{"compound": "Nb₁₁Mo", "space_group": "Cmmm", "method": "PET-OMAD-S (machine-learned potential)", "mean atomic volume [A^3/atom]": 17.3}
{"compound": "La₂H₂Cl₃I", "space_group": "P3m1", "system": "F incorporated on the Cl sublattice (F_{Cl}) (site 2 of 3), sublattice concentration 1/12", "method": "rVV10", "energy of substitution [eV]": -1.60}
{"compound": "Hf₃N₄", "space_group": "C2/m", "observed": "Hf3N4 (cubic (c-Hf3N4), I-43d): band gap 1.8 eV", "method": "PBEsol", "calculated Eg [eV]": 0.88}
{"compound": "Y₁₀Ga₃Bi₃", "space_group": "P6̄2m", "system": "neutral Y vacancy (V_{Y}) (next to 2 Bi, 3 Ga and 10 Y), 32-atom supercell, referenced to the pure elements", "method": "BEEF-vdW", "remark": "doubtful: it includes the strain energy of another functional's geometry", "formation energy E_f [eV]": 3.11}
{"compound": "Al4PAs3", "space_group": "I-42m", "system": "neutral Al-on-As antisite (site 2 of 2), 64-atom cell", "method": "LDA", "calculated width of the largest electronic gap close to EF [eV]": 0.371, "calculated energy separation between the highest filled and lowest empty states [eV]": 0.000}
{"compound": "Cu₅Al", "system": "(10-10) film, ~8 Å thick ({11-20} of the parent hexagonal lattice), outermost Cu replaced by Ag", "method": "PBEsol", "mean NN distance [angstrom]": 2.542, "vertical distance between the top and bottom atoms [angstrom]": 6.991, "substituent–host nearest-neighbor distance in the film [angstrom]": 2.603}
{"compound": "Hf₃Zr₇Ga₃Sb₃", "space_group": "P6̄2m", "system": "neutral Hf-on-Zr antisite defect (Hf_{Zr}) (15-fold site), 32-atom simulation cell", "method": "PBEsol", "electronic density of states near the Fermi level (within about 0.4 eV) [states/eV per atom]": 0.603}
{"compound": "Sr₃Al₂Hf₃O₁₂", "space_group": "R3", "system": "neutral native O interstitial (Oᵢ), 40-atom simulation cell", "method": "vdW-DF2", "remark": "doubtful: the cells may differ in a second way, such as a distortion that only some of them made, so their differences needn't come from the stated change", "calculated width of the largest electronic gap close to EF [eV]": 3.720, "calculated energy separation between the highest filled and lowest empty states [eV]": 3.720}
{"compound": "BaThP2O8", "space_group": "C2/c", "system": "neutral O vacancy (site 1 of 4), 48-atom cell", "method": "r2SCAN+D4", "calculated width of the largest electronic gap close to EF [eV]": 4.123, "calculated energy separation between the highest filled and lowest empty states [eV]": 4.123}
{"compound": "Hf₃C₂N", "space_group": "P3̄m1", "system": "(101̄0) slab, 8.4 Å thick film", "method": "PBEsol", "work function [eV]": 4.36}
{"compound": "MoRu₂Ni₂", "space_group": "I4mm", "system": "(110) slab, 7.4 Å thick film", "method": "v2-sregTM", "electronic density of states near the Fermi level (within about 0.2 eV) [states/eV per atom]": 1.430}
{"compound": "In₃GaN₄", "space_group": "P4̄m2", "system": "B incorporated on the Ga sublattice (B_{Ga}), sublattice concentration 1/8", "method": "r2SCAN", "lattice parameter a [angstrom]": 3.409, "c [angstrom]": 9.780, "average bond length at the dopant site (4 nearest neighbors) [angstrom]": 1.682, "volume change per atom [%]": -1.691}
{"compound": "Na₄H₄Cl₅F₃", "space_group": "Cm", "method": "r2SCAN", "mean atomic volume [A^3/atom]": 17.1}
{"compound": "HfZrCS", "space_group": "R3m", "system": "(112̄0) slab, 6.7 Å thick film", "method": "r2SCAN+rVV10", "calculated Eg [eV]": 0.00}
{"compound": "Au₈CuSn₂", "space_group": "C2/m", "method": "WC", "remark": "doubtful: it includes the strain energy of another functional's geometry", "heat of formation [eV per atom]": -0.02}
{"compound": "Li₈N₂Te", "space_group": "I4₁md", "system": "As incorporated on the N sublattice (As_{N}), sublattice concentration 1/8", "method": "PBEsol", "energy of substitution [eV]": 0.04}